Computed values

EAM (force field) predicts that ZrAgAl (I4mm) (remark: without LO-TO splitting) has a top zone-centre optical mode of 229 cm-1.